crystal	symmetry	system	theory	remark	Bader charge of the H atom (defect charge +1) [e]	Bader charge of the H atom (defect charge -1) [e]
rocksalt lead selenide	-	interstitial hydrogen	r2SCAN+rVV10	-	-0.08	-0.46
cubic ordered Mg₀.₂₅Zn₀.₇₅Se	P4̄3m	interstitial hydrogen, atomically ordered alloy	r2SCAN	-	-0.09	-0.60
body-centered tetragonal niobium dioxide	I4₁/a	interstitial hydrogen	r2SCAN	this charge state isn't settled	0.60	-0.40